Computed values

Formula; Space group; Theory; Remark; Energy of mixing from Mg2GeO2Se2 and Mg2SnO2Se2 in the Cm structure [meV/atom]
ordered Mg2Sn0.5Ge0.5O2Se2; Cm, monoclinic; LDA; doubtful: the cell and its end members may not have kept one structure; -18.40